Computed values

Te3SeO8 [Pm] by HSE06+D3(BJ) → heat of formation -0.9 eV per atom